Within r²SCAN, a Ge dangling bond (backed by two O and one Ge) with B in place of the Ge near the interface of GeO2 on Ge(001) (model 2) (1.2 Å deep in a-GeO$_{2}$, measured from interface 1) (remark: one site in one model; shallow levels aren't counted) is found to have a stable charge across the gap of Ge of 0.00 e.